First-principles data

Sn4BiSb (#47), 121Sb Mössbauer spectrum by r2SCAN+rVV10 => Sb Mössbauer shift δ (w.r.t. InSb) -2.92 mm/s, Sb quadrupole coupling constant 0.53 mm/s
Sn2PSe (#166) by DFT (r2SCAN) => partial DOS of Sn 5s states at E_F per eV and Sn atom 0.23, partial DOS of Sn 5p states at E_F per eV and Sn atom 0.21, partial DOS of P 3p states at E_F per eV and P atom 0.43, partial DOS of Se 4p states at E_F per eV and Se atom 0.41
Ta2Co2Zn (#127) by DFT (r2SCAN) => magnetic moment per atom 0.00 μ_B/atom
NbRuRhIr (#47) by DFT (r2SCAN) => n(Ir 5d) per atom summed over filled states 7.8, centroid of the occupied Ir 5d PDOS (E_F = 0) -3.32 eV